CaKI₂Br (space group #1) by LDA (remark: doubtful: it includes the strain energy of another functional's geometry) -> energy of mixing from KCaBr3 and KCaI3 in the R-3 structure 7.004 meV/atom